Calculated properties

## wurtzite zinc sulfide (P6₃mc), (101̄0) slab, 6.6 Å thick film
DFT (PBE) results
remark: doubtful: it includes the strain energy of another functional's geometry
E_surf: 0.37 J/m2

## PtNiGeSi (P2₁/m), (010) slab, 5.4 Å thick film
DFT (r2SCAN) results
work function: 4.79 eV

## scheelite lutetium orthovanadate, (001) slab, 8.2 Å thick film
MACE-MPA-0+D3(BJ) (machine-learned potential) results
E_surf: 0.99 J/m2

## PtBiSb (R3), In substituting for Sb (site 2 of 2), 1 in 8
TPSS results
remark: doubtful: it includes the strain energy of another functional's geometry
substitution energy E_sub: 0.51 eV

## 3R-MoSSe, 2D form, 3-layer-thick film
PBE+D3(BJ) results
remark: doubtful
electron affinity χ: 3.60 eV

## ZnZr₂ (I4/mmm), neutral Zn vacancy defect (v_Zn), supercell size: 27 atoms
DFT-LDA results
average outward movement of the atoms coordinating the defect site: 0.013 Å
maximum host-atom displacement: 0.195 Å

## AlN, (001) film, about 8 Å thick
DFT (r2SCAN) results
calculated minimum direct band gap: 3.845 eV

## ordered NbW₀.₅Mo₀.₅Se₄ (Pmm2), neutral Se vacancy defect (v_Se) (next to 2 Mo and 1 Nb), 24-atom supercell, elemental reference states
optB88-vdW results
remark: doubtful: it includes the strain energy of another functional's geometry
defect formation energy: 2.60 eV

## Bi₂VSbO₈ (P1̄)
DFT (PBE) results
remark: doubtful
orientationally averaged effective hole mass (harmonic average): 2.386 mₑ

## Mo3VS8 (P-6m2), Br substituting for S (site 2 of 4), 12.5% Br
DFT (r2SCAN) results
total spin moment per cell: 0.000 μB
largest atomic spin magnetic moment: 0.001 μB

## WC-type NbN (P-6m2), neutral Nb vacancy, 54-atom cell
DFT (PBE) results
average outward movement of the atoms coordinating the defect site: 0.114 Å
maximum host-atom displacement: 0.117 Å

## antifluorite dirhodium phosphide
r²SCAN+rVV10 results
electronic DOS in a window of about ±0.4 eV centered on the Fermi energy: 0.335 states/eV per atom

## Ga₃AsSb₂ (Imm2), (010) slab, 12.7 Å thick film
DFT (PBE) results
electron affinity χ: 4.19 eV

## ZrTiSi2 (Pmc21), neutral Ti vacancy, 32-atom cell, from the pure elements
DFT (PBEsol) results
defect formation energy: 3.61 eV

## TaNbRu2 (P4/mmm)
MACE-MPA-0 (machine-learned potential) results
atomic volume: 16.2 Å^3/atom

## monoclinic ZrO2 (P21/c), (100) surface, 5.1 Å film
DFT (PBEsol) results
mean nearest-neighbour distance: 2.001 Å
vertical distance between the film's topmost and bottommost nuclei: 4.208 Å
minimum atomic pair distance r_min: 1.933 Å

## HfTa₃Si₄ (Pmm2)
DFT (PBE) results
atomic volume: 16.5 Å^3/atom

## ordered Hf₀.₅Ti₀.₅SSe (P2/m), 2D form, 1-layer-thick film
optB88-vdW results
remark: doubtful
electronic DOS in a window of about ±0.2 eV centered on the Fermi energy: 0.105 states/eV per atom

## ThAu (Cmcm), neutral Th vacancy defect (v_Th), +1.5% biaxial (001) strain, 24-atom supercell, Au-rich conditions
DFT (PBEsol) results
defect formation energy: 1.64 eV

## Ga3As2Sb (P3m1), (11-20) surface, 8.2 Å film
vdW-DF-cx results
E_vac − E_VBM: 4.85 eV

## Fe₃Co₂Ni (Cmmm), (100) slab, 5.7 Å thick film
DFT (PBEsol) results
net spin moment: 2.11 μ_B/atom

## Ti₃C₂Ge MAX phase
DFT (PBE) results
electronic DOS in a window of about ±0.4 eV centered on the Fermi energy: 0.306 states/eV per atom

## lanthanum dicarbide (LaC₂), (110) slab, roughly 14 Å in thickness, outermost La sites occupied by Sr
DFT (PBE) results
calculated energy gap: 0.00 eV

## LaYTa₂O₈ (P2), substitutional W impurity at the Ta site (W_Ta) (site 2 of 2), 1 out of 4
HSE06@PBE results
calculated largest energy gap near the Fermi level: 3.495 eV
calculated gap between the highest occupied and lowest unoccupied levels: 1.673 eV
total spin moment per cell: 1 μB
largest atomic spin magnetic moment: 0.616 μB